r2SCAN+rVV10 run on Cs2Te (Fm-3m) finished: net magnetic moment = 0.00 μB per atom
r2SCAN+rVV10 run on Bi3S5 (P1) finished: net magnetic moment = 0.00 μB per atom
r2SCAN+U run on SrMnO6S (P-1) finished: net magnetic moment = 0.00 μB per atom
r2SCAN+rVV10 run on TiScSbO6 (P42nm) finished: net magnetic moment = 0.00 μB per atom
r2SCAN run on Co4LaCa3N4 (P-42m) finished: net magnetic moment = 0.00 μB per atom
r2SCAN run on Cu3W (P-1) finished: net magnetic moment = 0.00 μB per atom
r2SCAN+U run on MgZrO3 (R3c) finished: net magnetic moment = 0.00 μB per atom
r2SCAN+U run on IrTiInO5 (P-1) finished: net magnetic moment = 0.00 μB per atom
r2SCAN run on GaFeMnHoC (C2/m) (remark: 4f moments left out) finished: net magnetic moment = 0.00 μB per atom
r2SCAN+rVV10 run on AlTiAs2 (Pnma) finished: net magnetic moment = 0.00 μB per atom
r2SCAN run on InSc2N2 (I4/mmm) finished: net magnetic moment = 0.00 μB per atom
r2SCAN run on CaF2 (Pn-3m) finished: net magnetic moment = 0.00 μB per atom
r2SCAN run on InCr2Nb3 (P42/mmc) (remark: the magnetic order is undecided) finished: net magnetic moment = 0.05 μB per atom
r2SCAN run on Al4Ge3 (R-3m) finished: net magnetic moment = 0.00 μB per atom
r2SCAN+rVV10 run on IrO7N2 (P41) finished: net magnetic moment = 0.00 μB per atom
r2SCAN+rVV10 run on MgZnBeS3 (Pna21) finished: net magnetic moment = 0.00 μB per atom
r2SCAN run on Zn3MnVN4 (P-4) (remark: the magnetic order is undecided) finished: net magnetic moment = 0.00 μB per atom
r2SCAN+U run on Co3CuO4 (C2/m) finished: net magnetic moment = 0.25 μB per atom
r2SCAN+rVV10 run on Y2GaP3 (Imm2) (remark: the magnetic order is undecided) finished: net magnetic moment = 0.01 μB per atom
r2SCANh run on In2Ba2O5 (I422) finished: net magnetic moment = 0.00 μB per atom
HSE06 run on Ca3MoO5 (Cc) (remark: the magnetic order is undecided) finished: net magnetic moment = 0.22 μB per atom
r2SCAN run on HfCuY2O6 (P21/c) finished: net magnetic moment = 0.00 μB per atom
r2SCAN run on HfRhAg2O5 (P21/m) finished: net magnetic moment = 0.00 μB per atom
r2SCAN run on Ir2CaO5 (Pm) finished: net magnetic moment = 0.00 μB per atom
r2SCAN run on InLiNaGe (P-3m1) finished: net magnetic moment = 0.00 μB per atom
r2SCAN+rVV10 run on MgCoSb2 (P3) (remark: the magnetic order is undecided) finished: net magnetic moment = 0.23 μB per atom
r2SCAN+U run on RuFeNi2O6 (R3) finished: net magnetic moment = 0.20 μB per atom
r2SCAN+rVV10 run on GeSe3 (Pmn21) finished: net magnetic moment = 0.00 μB per atom
r2SCAN+U run on TiFeO3F (Cc) finished: net magnetic moment = 0.00 μB per atom
r2SCAN+U run on MnGeSiO6 (Pmn21) finished: net magnetic moment = 0.00 μB per atom
r2SCAN run on MoY2O5 (P4/m) finished: net magnetic moment = 0.00 μB per atom
r2SCAN+rVV10 run on orthorhombic Cu2BaS2 finished: net magnetic moment = 0.00 μB per atom